Calculated properties

antipolar orthorhombic (Pbca) HfO2 with Y on 12.5% of the cation sites and compensating vacancies on 3.12% of the O sites, the dopants filling adjacent cation planes in turn normal to the polar phase's c axis, Hf28Y4O62 supercell, zero stress by HSE06 on r2SCAN+rVV10 geometries (remark: not checked against measurements) -> calculated electronic band gap (counting any defect levels) 5.65 eV
a 6-layer stack of MoS2 in AbA BcB CaC BcB AbA BcB stacking, sites lettered from the bottom, anions in capitals by HSE06 on r2SCAN+rVV10 geometries (remark: not checked against measurements) -> calculated electronic band gap 1.46 eV
perovskite BaZrO3 supercell of 8 formula units with 1 Zr replaced by Al and 1 H added interstitially, configuration: lowest-energy found, stress: none, space group: Pm by DD-PBE0 on r2SCAN+rVV10 geometries (remark: not checked against measurements; its symmetry isn't settled) -> calculated electronic band gap 4.95 eV
polar o-ZrO2 with 12.5% of the cations replaced by Ti, ε = +2% (biaxial), (001) film, Zr28Ti4O64 SQS supercell, uniform P reversal, oxygen moving across the cation planes via a Pbcm structure by HSE06 on r2SCAN+rVV10 geometries -> calculated electronic band gap (at the transition state) 4.33 eV
wurtzite Al0.75Sc0.25N with Hf on 6.25% of the cation sites and compensating vacancies on 2.08% of the cation sites, (0001) film at -2% biaxial strain, one quasi-random Al32Sc12Hf3N48 cell, lowest unconstrained path found for polarization reversal in 48 formula units by HSE06 on r2SCAN+rVV10 geometries -> calculated electronic band gap (at the transition state) 3.47 eV
Al0.67Sc0.33N in the layered hexagonal phase constrained to stay flat, with P replacing 4.17% of the anions, unstressed, disorder represented by a single Al32Sc16P2N46 quasirandom cell by HSE06 on r2SCAN+rVV10 geometries (remark: this method missed its lab check) -> calculated electronic band gap (counting any defect levels) 2.55 eV
perovskite-type SrTiO3 in which sodium replaces 1 of the strontium atoms and niobium replaces 1 of the titanium atoms in 8 formula units, one SQS realization, zero-stress geometry, s.g. Cm by DD-PBE0 on r2SCAN+rVV10 geometries (remark: not checked against measurements) -> calculated electronic band gap 3.42 eV
ZrO2 (polar orthorhombic, No. 29) doped with Mg and Nb on 6.25% and 12.5% of the cation sites respectively, unstressed, disorder represented by a single Zr26Nb4Mg2O64 quasirandom cell by DFT (PBEsol) (remark: not checked against measurements) -> calculated electronic band gap (counting any defect levels) 2.97 eV